DFT results

- Ti3Nb2Ru5 (P4/mmm), (101) surface, 9.0 Å film: r²SCAN workfunction 3.9 eV
- monoclinic Ag4In5 (100) surface (#12), thickness t = 5.0 Å: r²SCAN workfunction 4.1 eV
- CaPtAl, (10-10)-oriented film, approximately 12 Å thick, indexed in the unit cell of the ordered structure: PBEsol workfunction 2.7 eV
- VCo2Ni (R-3m), (0001) surface, 6.0 Å film: PBEsol (remark: doubtful) workfunction 5.2 eV
- orthorhombic CrRh2 (010) surface (#63), thickness t = 20.5 Å: HSE06 workfunction 4.8 eV
- ZrAuGa (Pnma), (110) surface, 6.9 Å film: r²SCAN+D3(BJ) workfunction 4.1 eV
- rhombohedral Ca4Mg3 (11-20) surface (#148), thickness t = 14.9 Å: LDA workfunction 3.0 eV
- tetragonal HfZrBi (110) surface (#107), thickness t = 10.6 Å: TM workfunction 3.8 eV